First-principles data

* Fe2Ni(10-10) surface [No. 164], 10.5 Å film: DFT (PBE) surface energy γ 2.19 J m⁻²
* NiS [Fm-3m], (110) surface, 9.9 Å film: DFT (PBE) D(E_F) 0.681 states/eV per atom
* Li9Al4 [No. 2]: DFT (PBE) DOS near E_F (about ±0.4 eV) 0.266 states/eV per atom
* GeSb2STe3 [No. 160], gold-for-germanium substitution, 1 in 4: r2SCAN+rVV10 (remark: doubtful) lattice parameter c 40.90 angstrom
* ordered Ta0.8Nb0.2C, (100) thin film, about 9 Å thick ({211} on the underlying cubic axes), with Hf for the outermost Ta: DFT (PBEsol) vacuum work function 3.44 eV
* Si3C [No. 115], neutral carbon monovacancy, 32-atom cell, Si-rich: DFT (PBE) defect formation enthalpy ΔH_f 2.12 eV
* ZrTiN2 [P4/mmm], (110) surface, 8.9 Å film: DFT (PBEsol) DOS near E_F (about ±0.2 eV) 0.448 states/eV per atom
* Ga3Al2Sb5 [Cm], Zn substituting for Ga (site 2 of 3), 1 in 9: DFT (PBEsol) theoretical energy separation between the highest filled and lowest empty states 0.000 eV
* FePtSi2 [No. 4]: DFT (PBEsol) formation enthalpy -0.54 eV atom⁻¹
* BiGaTa2Se8 [P2], sheet, 1 layer: PBE+D3(BJ) electron affinity (EA) 5.19 eV
* HfCoNiSi2 [No. 119], iron-for-cobalt substitution, 1 in 5: DFT (PBEsol) cell parameter a 3.684 angstrom, lattice parameter c 9.646 angstrom, mean distance between the dopant and its 4 nearest neighbours 2.236 angstrom, relative variation of the volume per atom 0.082 %
* TiMoN(110) surface [No. 109], 7.4 Å film: DFT (r2SCAN) average nearest-neighbour interatomic distance 1.988 angstrom, separation of the film's two opposite outermost atomic planes 6.032 angstrom, shortest interatomic distance d_min 1.851 angstrom
* L12 ScPt3 [Pm-3m], (111) surface, 9.2 Å film: AM05 (remark: doubtful: it includes the strain energy of another functional's geometry) surface energy γ 2.24 J m⁻²
* ordered ZnSn0.5Si0.5N2 [No. 7]: PET-OMat-S (machine-learned potential) G_VRH 84.74 GPa, VRH-averaged elastic modulus E 215.1 GPa, maximum phonon frequency at Γ (simulation cell) 798.8 cm^-1
* Ta2TiVC4(010) surface [No. 12], 4.6 Å film: DFT (PBEsol) DOS near E_F (about ±0.2 eV) 0.576 states/eV per atom
* ScSbTe3, lead-for-scandium substitution in a sheet, 1 in 4: hybrid DFT (HSE06) theoretical largest gap near E_F 0.908 eV, theoretical energy separation between the highest filled and lowest empty states 0.000 eV